{"compound": "monoclinic HfO₂", "system": "complex formed by C incorporated on the O sublattice and Nb incorporated on the Hf sublattice (C_O–Nb_Hf), charge -2, spin 1/2, on the O site with 4 Hf at a mean 2.20 Å, about C1 symmetry, nucleus: Hf with 6 O at 2.06 to 2.27 Å and 1 C at 2.20 Å, 3.43 Å from the atom with the most spin", "method": "PBEsol on HSE06 geometries", "N↑ − N↓ in the atom's Voronoi cell [electrons]": 0.018}